Computed values

amorphous WO3 surface (4.1 OH nm⁻²) representing the native oxide on W compared with the amorphous SiO2 surface (4.1 OH nm⁻²), initial uptake of methoxo(methyl)bis(methylcyclopentadienyl)hafnium with no inhibitor, p_precursor = 10 Pa by transition-state theory on r2SCAN+rVV10 (no better than guessing on published processes) (remark: this method missed its lab check on sticking probabilities; first steps on ideal surfaces, not a film's selectivity; one patch of a glass that a learned potential made; the reference surface relaxed to a lower form; the slab has a lower form; this approach missed its lab check on selectivity; uptake on oxidised W may be too high) -> log10(rate on oxidised W / rate on SiO2) at 150 °C 0.1, log10(rate on oxidised W / rate on SiO2) at 250 °C 0.8, log10(rate on oxidised W / rate on SiO2) at 350 °C 1.8
gaseous Hf(EtCp)(NMe2)2, name: bis(dimethylamido)(ethylcyclopentadienyl)hafnium by ωB97X-D3(BJ) -> minimum Hirshfeld spin population on a single dimethylamido ligand 0.02, highest Hirshfeld spin population ρ_spin on a single NMe₂ ligand 0.03
reaction of RhH(CO)4 with N2H4 to form Rh(NH2NH)(CO)4 and H2 in the gas phase by CCSD(T)//ωB97X-D3(BJ) (remark: the same calculation in ωB97M-V missed its lab check on transition metals' reaction enthalpies; a species has a lower, rearranged form) -> reaction enthalpy ΔH_r (298 K) 91.5 kJ mol⁻¹
Ti2AlC (space group P63/mmc), migration of the hydrogen interstitial, tunneling neglected, fastest direction, which lies in the (001) plane, at 1 bar H2, assuming a dilute solution and no compound formation by PBEsol + harmonic transition-state theory on rescaled r2SCAN geometries and vibrations (remark: not checked against measurements; beyond the dilute limit, so only a formal value) -> log10 permeability in atoms/(m·s) at 100 °C 19.6, log10 permeability in atoms/(m·s) at 400 °C 19.3, log10 permeability in atoms/(m·s) at 800 °C 19.2
H-precovered Si(001)-(2×1), reaction site excepted, with one C atom as the nearest non-bonded top-layer neighbour of like type, reaction SiH2Cl2(g) → SiH2Cl* + Cl* (dissociative adsorption) at the two atoms of one dimer (bare Si and bare Si), in-plane supercell area 2.36 nm² by r2SCAN+rVV10 (remark: this method missed its lab check on barriers) -> surface reaction barrier from the adsorbed reactant, E_act 0.12 eV, apparent barrier referenced to separated reactants -0.30 eV, reverse activation energy 2.09 eV, effective energy barrier (largest climb from any state to any later state on the path) 0.12 eV
amorphous In-Ga-Zn oxide (In:Ga:Zn = 1:2:1), In atom (neighbours O at 2.06, 2.15, 2.15 and 2.35 Å; H at 1.86 Å; nearest metal Ga at 2.92 Å; 1.86 Å from the defect) at an O vacancy holding one H (charge 0; as H on metal; the missing O was bonded to 2 In and 1 Ga; nearest metals Zn at 1.7 Å, Ga at 1.9 Å, In at 2.4 Å, In at 2.5 Å and In at 3.8 Å) by LAK on r2SCAN geometries (remark: not checked against measurements; a learned potential made the glass; it may ionize in a larger cell; the isotropic part lacks core polarization; this form is never the stable one in HSE06) -> Fermi contact term for ¹¹⁵In 1890 MHz, principal hyperfine parameter A_ii of ¹¹⁵In (smallest in magnitude) 1837 MHz, middle eigenvalue of the In-115 hyperfine matrix (ordered by magnitude) 1838 MHz, largest-magnitude eigenvalue of the In-115 hyperfine matrix 1994 MHz
O-covered Cu(100) at a coverage of 3.9 O atoms/nm², starting from the clean surface, 1.01 nm² slab cell by rev-vdW-DF2//r2SCAN+rVV10 (remark: r2SCAN+rVV10 missed its lab check on level shifts) -> vacuum level relative to the Fermi level 5.25 eV, modification-induced work function change, ΔΦ 0.49 eV
the reaction MoF6* → MoF5* + F* on Mo(110) precovered with 23.2 B per nm², 1.12 nm² cell by optB88-vdW//rev-vdW-DF2 (remark: the same calculation in rev-vdW-DF2 missed its lab check on clean surfaces' barriers; only an estimate, as no saddle converged; the clean surface's value is doubtful) -> ΔΔE_TS (covered − clean, each vs. gas phase) 1.41 eV